First-principles data

## OH-terminated monoclinic ZrO2(-111) (4.5 bridging OH nm⁻²), band of the bend of OH bonded to Hf and two Zr (the lower in wavenumber of 2 such; one mode per cell) at the reacting site before the step O-HfCl3* + H2O → O-HfCl2(OH)* + HCl (earlier: HfCl4 binds at O-H and loses Cl as HCl), cell covering 1.3 square nanometres
r²SCAN+rVV10 results
remark: not checked against measurements
per-cell infrared absorption intensity for light polarized normal to the surface: 9.1 km/mol

## amorphous In-Ga-Zn oxide (In:Ga:Zn = 1:3:6), O atom (bonded to 2 Ga and 2 Zn; 2.59 Å from the defect) at an O vacancy with one H 4.0 Å away (charge -1; as H on metal; the missing O was bonded to 2 Ga and 2 Zn; the metals nearest to the vacant site are Ga at 1.3 Å, Zn at 1.8 Å, Zn at 2.0 Å, Zn at 3.1 Å and Ga at 3.6 Å)
LAK on r²SCAN geometries results
remark: such values missed their lab check; a learned potential made the glass; metals trap two of the electrons, and in HSE06 such forms are almost never as stable as charge +1; includes a lasting rearrangement of the glass
¹⁷O quadrupolar coupling constant C_Q: 3.99 MHz